Computed values

When 10^17 cm⁻³ Sc-doped 4H-SiC from growth at 1700 °C and anion share 1 is calculated with VASP (PBEsol) (remark: in holes, at the solubility limit), the common logarithm of the doping limit per cubic centimetre is 15.20.
When a crystal of germanium grown at 600 °C with gallium impurities at a density of 10^20.12 cm⁻³ is calculated with HSE (25% exact exchange in Si, 33% in Ge) defect energies in mass action (remark: in holes, at the solubility limit), the common logarithm of the doping limit per cubic centimetre is 20.46.